Calculated properties

Within Boltzmann equation in PET-MAD, on a structure that the potential relaxed and DFT didn't, MgZn3O4 (space group P-43m) (temperature: 300, grain: 20) is found to have an average lattice thermal conductivity at 300 K for a grain size of 20 nm (BTE, machine-learning potential) of 7.47 W m-1 K-1.